Computed values

With r2SCAN, we obtain for Ba₂Cu₃ZnGe₄ in P-4m2, no. 115 a nearest-neighbour Cu–Ge distance of 2.54 angstrom, a nearest-neighbour Zn–Ge distance of 2.58 angstrom and a nearest-neighbour Ba–Ge distance of 3.35 angstrom.
Calculations on Co₂NiRh in I-4m2, no. 119 with r2SCAN yield a NN Co–Co separation of 2.54 angstrom, a nearest-neighbour Co–Ni distance of 2.54 angstrom and a nearest-neighbour Co–Rh distance of 2.54 angstrom.
Calculations on Ti₆Fe₅Co in Cmmm, no. 65 with r2SCAN yield a nearest-neighbour Ti–Fe distance of 2.55 angstrom and a nearest-neighbour Ti–Co distance of 2.56 angstrom.
Calculations on SrCr₃(BO₃)₄ in R32, no. 155 with r2SCAN+U yield a nearest-neighbour B–O distance of 1.36 angstrom, a nearest-neighbour Cr–O distance of 1.89 angstrom and a nearest-neighbour Sr–O distance of 2.47 angstrom.
Calculations on W2Fe3Ir4 in C2/m with r2SCAN yield a NN Ir–Ir separation of 2.65 angstrom, a nearest-neighbour Fe–Ir distance of 2.67 angstrom and a nearest-neighbour W–Ir distance of 2.67 angstrom.
Calculations on Ra₄NpN₅ in I4, no. 79 with r2SCAN yield a nearest-neighbour Np–N distance of 2.07 angstrom and a nearest-neighbour Ra–N distance of 2.78 angstrom.
Calculations on SrPdAu₂ in R-3m, no. 166 with r2SCAN yield a nearest-neighbour Pd–Au distance of 2.78 angstrom, a nearest-neighbour Sr–Au distance of 3.25 angstrom and a nearest-neighbour Sr–Pd distance of 3.25 angstrom.
With r2SCAN+rVV10, we obtain for AgIrCl₆ in C2, no. 5 a nearest-neighbour Ir–Cl distance of 2.31 angstrom and a nearest-neighbour Ag–Cl distance of 2.56 angstrom.
Calculations on MgZrPt₂Al₂ in P-3m1, no. 164 with r2SCAN yield a nearest-neighbour Pt–Al distance of 2.54 angstrom, a nearest-neighbour Mg–Al distance of 2.84 angstrom and a nearest-neighbour Zr–Pt distance of 2.95 angstrom.
Calculations on MnAu₃Zn₄ in C2/m, no. 12 with r2SCAN yield a nearest-neighbour Mn–Zn distance of 2.68 angstrom and a nearest-neighbour Au–Zn distance of 2.69 angstrom.
With r2SCAN, we obtain for La₂AcO₄Br in P4/mmm, no. 123 a nearest-neighbour La–O distance of 2.31 angstrom, a nearest-neighbour Ac–O distance of 2.60 angstrom and a nearest-neighbour La–Br distance of 3.70 angstrom.
Calculations on MgTiNi2 in P4/mmm with r2SCAN yield a nearest-neighbour Ti–Ni distance of 2.51 angstrom and a nearest-neighbour Mg–Ni distance of 2.74 angstrom.
With r2SCAN, we obtain for Zr₃NiCuAuAl₃ in P-6, no. 174 a nearest-neighbour Cu–Al distance of 2.56 angstrom, a nearest-neighbour Ni–Al distance of 2.56 angstrom, a nearest-neighbour Au–Al distance of 2.60 angstrom and a nearest-neighbour Zr–Ni distance of 2.69 angstrom.
Calculations on CaIrP in Pmc2₁, no. 26 with r2SCAN yield a nearest-neighbour Ir–P distance of 2.22 angstrom, a nearest-neighbour Ca–P distance of 3.01 angstrom and a nearest-neighbour Ca–Ir distance of 3.02 angstrom.
With r2SCAN+U, we obtain for K₂Co₃AcF₁₂ in R-3, no. 148 a nearest-neighbour Co–F distance of 1.95 angstrom, a nearest-neighbour Ac–F distance of 2.56 angstrom and a nearest-neighbour K–F distance of 2.57 angstrom.
With r2SCAN, we obtain for CuCrIrO6 in P-31c a nearest-neighbour Cr–O distance of 1.89 angstrom, a nearest-neighbour Ir–O distance of 1.93 angstrom and a nearest-neighbour Cu–O distance of 2.08 angstrom.
With r2SCAN+rVV10, we obtain for Rb₂NaPaS₄ in P2/m, no. 10 a nearest-neighbour Pa–S distance of 2.56 angstrom, a nearest-neighbour Na–S distance of 2.87 angstrom and a nearest-neighbour Rb–S distance of 3.21 angstrom.
With r2SCAN+U+rVV10, we obtain for LiMnH₄P₄O₁₄ in P-1, no. 2 a nearest-neighbour H–O distance of 1.00 angstrom, a nearest-neighbour P–O distance of 1.49 angstrom, a nearest-neighbour Mn–O distance of 1.89 angstrom and a nearest-neighbour Li–O distance of 2.02 angstrom.
Calculations on Y2MgPt3Ge4 in P-4m2 with r2SCAN yield a nearest-neighbour Pt–Ge distance of 2.44 angstrom, a nearest-neighbour Mg–Ge distance of 2.62 angstrom and a nearest-neighbour Y–Ge distance of 3.11 angstrom.
Calculations on RbK₂CrH₆ in Fm-3m, no. 225 with r2SCAN yield a nearest-neighbour Cr–H distance of 1.73 angstrom, a nearest-neighbour Rb–H distance of 2.60 angstrom and a nearest-neighbour K–H distance of 3.10 angstrom.
Calculations on C₁₀H₆N₁₂O₈ in P2₁/c, no. 14 with r2SCAN+rVV10 yield a nearest-neighbour C–H distance of 1.08 angstrom, a nearest-neighbour O–N distance of 1.22 angstrom, a nearest-neighbour C–N distance of 1.29 angstrom, a nearest-neighbour C–O distance of 1.34 angstrom and a NN N–N separation of 1.38 angstrom.
Calculations on C16H20O2P2 in P21/c with r2SCAN+rVV10 yield a nearest-neighbour C–H distance of 1.08 angstrom, a nearest-neighbour C–O distance of 1.36 angstrom, a NN C–C separation of 1.38 angstrom and a nearest-neighbour C–P distance of 1.71 angstrom.
With r2SCAN+rVV10, we obtain for RbKSnSe₂S in P-1, no. 2 a nearest-neighbour Sn–S distance of 2.47 angstrom, a nearest-neighbour Sn–Se distance of 2.47 angstrom, a nearest-neighbour K–Se distance of 3.25 angstrom and a nearest-neighbour Rb–Se distance of 3.44 angstrom.
Calculations on Rb₂KLuCl₆ in Fm-3m, no. 225 with r2SCAN+rVV10 yield a nearest-neighbour Lu–Cl distance of 2.56 angstrom, a nearest-neighbour K–Cl distance of 2.90 angstrom and a nearest-neighbour Rb–Cl distance of 3.86 angstrom.
With r2SCAN, we obtain for La₅Co₂B₆ in R-3m, no. 166 a NN B–B separation of 1.81 angstrom, a nearest-neighbour Co–B distance of 2.12 angstrom, a nearest-neighbour La–B distance of 2.78 angstrom and a nearest-neighbour La–Co distance of 3.22 angstrom.
Calculations on GaCrRhO₆ in P4₂nm, no. 102 with r2SCAN yield a nearest-neighbour Cr–O distance of 1.88 angstrom, a nearest-neighbour Rh–O distance of 1.94 angstrom and a nearest-neighbour Ga–O distance of 1.96 angstrom.
Calculations on Ca₅In₂P₆ in Pbam, no. 55 with r2SCAN yield a NN P–P separation of 2.26 angstrom, a nearest-neighbour In–P distance of 2.53 angstrom and a nearest-neighbour Ca–P distance of 2.89 angstrom.
Calculations on Ti6MoGa in P-6m2 with r2SCAN yield a NN Ti–Ti separation of 2.80 angstrom, a nearest-neighbour Ti–Ga distance of 2.83 angstrom and a nearest-neighbour Ti–Mo distance of 2.83 angstrom.
Calculations on Fe₂PtCu in Pmmn, no. 59 with r2SCAN yield a NN Fe–Fe separation of 2.46 angstrom and a nearest-neighbour Pt–Cu distance of 2.58 angstrom.
Calculations on Nb₁₀Ga₆N in P-31m, no. 162 with r2SCAN yield a nearest-neighbour Nb–N distance of 2.22 angstrom, a NN Nb–Nb separation of 2.63 angstrom and a nearest-neighbour Nb–Ga distance of 2.68 angstrom.
Calculations on Zr₂PdCu₂ in P4/mbm, no. 127 with r2SCAN yield a NN Cu–Cu separation of 2.43 angstrom, a nearest-neighbour Zr–Cu distance of 2.63 angstrom and a nearest-neighbour Pd–Cu distance of 2.73 angstrom.
Calculations on NbVMo₄ in P4/mmm, no. 123 with r2SCAN yield a nearest-neighbour V–Mo distance of 2.70 angstrom, a NN Mo–Mo separation of 2.71 angstrom and a nearest-neighbour Nb–Mo distance of 2.77 angstrom.